Computed values

Calculations on the (010) surface of TiRu3P2 in Pmc21 (film thickness 6.8 Å) with DFT (LDA) (remark: doubtful: it includes the strain energy of another functional's geometry) yield an E_surf of 2.72 J/m². Calculations on the (100) surface of MgPb2Sn2Se5 in Imm2 (film thickness 8.3 Å) with PET-OMat-S (machine-learned potential) yield an E_surf of 0.26 J/m². Calculations on the (110) surface of Y5ScAl4 in P4/mmm (film thickness 10.1 Å) with PET-MAD-S 1.6 (machine-learned potential) yield an E_surf of 1.18 J/m². Calculations on the (010) surface of Sc2BiSbO8 in Cmmm (film thickness 10.4 Å) with MS1 (remark: doubtful: it includes the strain energy of another functional's geometry) yield an E_surf of 0.69 J/m². Calculations on the (10-10) surface of Zr3CoAl3Sn2 in P-62m (film thickness 6.0 Å) with MACE-MPA-0 (machine-learned potential) yield an E_surf of 1.19 J/m². With SevenNet-0 (machine-learned potential), we obtain for the (110) surface of Ir2O2F3 in C2/c (8.7 Å film) an E_surf of 0.98 J/m². Calculations on the (010) surface of Al2O3 in P21/c (film thickness 18.0 Å) with hybrid DFT (HSE06) yield an E_surf of 1.21 J/m². In experiments on Al2O3 (phase not stated), the mean surface energy is 0.905 J/m² (face). With DFT (PBEsol), we obtain for the (11-20) surface of NaCd4As3 in R-3m (film thickness 4.4 Å) an E_surf of 0.50 J/m². Calculations on the (110) surface of Ta2Ru in P4/mmm (film thickness 4.5 Å) with BEEF-vdW yield an E_surf of 2.53 J/m². Calculations on the (11-20) surface of Sc2AsSe in R-3m (film thickness 7.6 Å) with hybrid DFT (HSE06) (remark: doubtful: it includes the strain energy of another functional's geometry) yield an E_surf of 1.20 J/m². With r2SCAN+SOC, we obtain for the (110) surface of MgScZnIn in F-43m (film thickness 21.6 Å) (remark: doubtful: it includes the strain energy of another functional's geometry) an E_surf of 0.91 J/m². With DFT (r2SCAN), we obtain for the (001) surface of Rh4Ni in I4/mmm (film thickness 18.2 Å) an E_surf of 2.70 J/m².